DFT results

CuPd3Sr2Sb4 in No. 115, tin incorporated on the antimony sublattice (SnSb) (site 3 of 3), substituted fraction x = 1/16 / r²SCAN / substitution energy: 0.47 eV
MgCd2Zn4S7 in Cm, As substituting for S (site 6 of 7), 1 in 14 / LDA (remark: doubtful: it includes the strain energy of another functional's geometry) / substitution energy: 2.90 eV
Pd2LaF8 in No. 12, silver incorporated on the palladium sublattice (AgPd), substituted fraction x = 1/6 / GGA-PBEsol / substitution energy: 0.73 eV
Sb2Se2Te in No. 166, ruthenium incorporated on the antimony sublattice (RuSb), substituted fraction x = 1/14 / BEEF-vdW (remark: doubtful) / substitution energy: 0.70 eV
Cd6SSe2Te3 in No. 25, antimony incorporated on the selenium sublattice (SbSe), substituted fraction x = 1/4 / r²SCAN / substitution energy: 2.12 eV
ordered Hf0.875Ti0.125C in No. 12, scandium incorporated on the hafnium sublattice (ScHf) (site 4 of 4), substituted fraction x = 1/14 / HSE06 / substitution energy: 1.29 eV
Ca8BiSb5 in I-4, Sn substituting for Sb (site 1 of 2), 1 in 10 / GGA-PBEsol / substitution energy: 1.14 eV
Al2In5P7 in No. 1, silicon incorporated on the indium sublattice (SiIn) (site 2 of 5), substituted fraction x = 1/10 / SevenNet-0 (machine-learned potential) / substitution energy: 0.09 eV
Ti3LaBa2O9 in No. 10, hafnium incorporated on the titanium sublattice (HfTi) (site 2 of 2), substituted fraction x = 1/6 / r²SCAN+D3(BJ) / substitution energy: -0.50 eV
Sb2Te3 in No. 43, lead incorporated on the antimony sublattice (PbSb), substituted fraction x = 1/12 / SevenNet-l3i5 (machine-learned potential) / substitution energy: -0.52 eV
Al2In3PSb4 in No. 8, silicon incorporated on the indium sublattice (SiIn) (site 2 of 3), substituted fraction x = 1/9 / SCAN (remark: doubtful: it includes the strain energy of another functional's geometry) / substitution energy: 1.27 eV
orthorhombic ZnSiN2 in No. 33, copper incorporated on the zinc sublattice (CuZn), substituted fraction x = 1/8 / r²SCAN+D4 / substitution energy: 2.31 eV
AgTeO3 in No. 11, zinc incorporated on the silver sublattice (ZnAg) (6-fold site), substituted fraction x = 1/8 / GGA-PBEsol / substitution energy: -1.18 eV
BaSi2 in No. 212, nitrogen incorporated on the silicon sublattice (NSi), substituted fraction x = 1/32 / WC (remark: doubtful: it includes the strain energy of another functional's geometry) / substitution energy: 0.95 eV
SnW3S7Se in No. 156, arsenic incorporated on the sulfur sublattice (AsS) (site 7 of 7), substituted fraction x = 1/21 / r²SCAN+rVV10 / substitution energy: 1.99 eV
zinc-blende BeSe in F-43m, P substituting for Be, 1 in 27 / MACE-MPA-0 (machine-learned potential) / substitution energy: 4.19 eV